First-principles data

Compound & Case & Theory & Remark & σ[ε(+1/0)] over sites, level referenced to the VBM [eV] & σ[ε(+1/-1)] over sites, level referenced to the VBM [eV] \\
\hline
amorphous Si3N4 & Cr on Si's site & hybrid DFT (HSE06) & this method failed its lab check in oxides; a learned potential made the glass & 0.41 & 0.34 \\